DFT results

MACE-MPA-0 (machine-learned potential) gives YNi4SnAl2 in R-3m (on the lattice of YNi4GaAl2) a Voigt–Reuss–Hill shear modulus of 42.12 GPa, an E_VRH of 114.5 GPa, a C11 of 237.4 GPa, a C12 of 123.5 GPa, a C13 of 108.7 GPa and a C33 of 133.0 GPa.
PET-OMat-S (machine-learned potential) gives Nb2MoRu in Fm-3m a bulk modulus B of 225 GPa.